DFT results

Compound  System  Method  Remark  Result
(100) surface of silicon, initially bare with p(2×2) buckled dimers, after addition of 13.5 fluorine atoms per square nanometer  one impact of a neutral 25 eV Ar atom, incident along the normal, aimed at a point 0.1 Å from the middle of the widest gap between the top atoms, on a line that passes 1.44 Å from F 0.5 Å below the top and 0.89 Å from Si 3.5 Å below the top, slab at 0 K, depths below the host's highest atom, negative above it  r2SCAN molecular dynamics  one trajectory, not a mean  gain in potential energy (at 1.2 fs) -0.02 eV; gain in potential energy (at 7.1 fs) 0.00 eV; gain in potential energy (at 13 fs) 0.24 eV; gain in potential energy (at 19 fs) 1.28 eV; gain in potential energy (at 25.2 fs) 3.52 eV; gain in potential energy (at 31.9 fs) 3.31 eV
an isolated pair of neutral F and Cd atoms  lowest electronic state found, relative to the separate atoms  scalar-relativistic MP2  not checked against measurements  interaction energy (0.5 Å apart) 866.7 eV; interaction energy (0.6 Å apart) 480.4 eV; interaction energy (0.7 Å apart) 280.3 eV; interaction energy (0.8 Å apart) 170.4 eV; interaction energy (0.9 Å apart) 106.3 eV; interaction energy (1 Å apart) 67.04 eV
gas-phase DI channel e⁻ + GeFCl → 2e⁻ + GeF⁺ + Cl  -  ωB97M-V//ωB97X-D3(BJ)  not checked against measurements  thermochemical threshold energy at 0 K 11.65 eV
C at the asymmetric 61.9° grain boundary (1 -5 5)/(-7 -1 1) (Σ17) in fluorite CoSi2  lowest arrangement found, 3.96 solute atoms per nm²  LAK + Landauer transport  the same calculation in r2SCAN missed its lab check on pure metals' clean boundaries; a lower structure may exist; may not be converged  specific resistance added to the clean boundary's -0.9 fΩ m²; specific resistance 2.19 fΩ m²; mean electron reflection probability (incident from the (1 -5 5) grain) 63.6 %; mean electron reflection probability (incident from the (-7 -1 1) grain) 63.1 %; Landauer conductance per area 0.2893 ×10¹⁵ S/m²
gas-phase dissociative electron attachment e⁻ + TiCl(OMe) → TiCl⁻ + OCH3  -  r2SCAN-D4//ωB97X-D3(BJ)  not checked against measurements  thermochemical threshold energy at 0 K 3.80 eV
hydroxylated ZrO2(-111) in the monoclinic phase, with 4.5 bridging OH/nm²  reaction O-H* + MoOCl4 → O-MoOCl3* + HCl, 1.33 nm² periodic slab model  HSE06-D3(BJ)//r2SCAN+rVV10  r2SCAN+rVV10 missed its lab check on barriers; a lower path may exist  transition-state energy (relative to the separated reactants) -2.31 eV
reactant complex of the gas-phase abstraction Ni(EtCp)2 + OH → Ni(cyclo[C(CHCH3)CHCHCHCH])(EtCp) + H2O  spin-1/2 state  ωB97X-D3(BJ)  -  entropy at 298 K and 1 bar relative to the separated reactants -157.0 J/(mol K); Ni-O distance (additional bond between the two reactants) 1.79 Å; Ni-O Mayer bond order (additional bond between the two reactants) 1.07; total Hirshfeld charge on the first reactant's atoms 0.24 e; net spin population on the first reactant's atoms 0.90
[VCl5(H2O)] (solvent: water)  octahedral, spin multiplicity 1  ωB97M-V/SMD//B3LYP-D4 with no outer waters  -  intrinsic atomic orbital charge on V 1.06 e; mean intrinsic atomic orbital charge per Cl ligand -0.25 e; intrinsic atomic orbital charge on the water ligand 0.17 e; intrinsic atomic orbital charge on the most positive H 0.439 e